When a surface N atom (bonded to 2 Si, and to O of the adsorbate; 0.2 Å below the adsorbate-free surface's top heavy atom) beside reacted O3 (split into O (on Si) and O2 (on N and Si)) on clean β-Si3N4(0001) slab (0.67 nm⁻² coverage) is calculated with r2SCAN+rVV10 (remark: the surface is metastable, as it has a lower form; other products may be lower), the shortest bond length N-Si is 1.70 Å, the longest bond length N-Si is 1.81 Å and the bond length N-O (to the adsorbate) is 1.39 Å.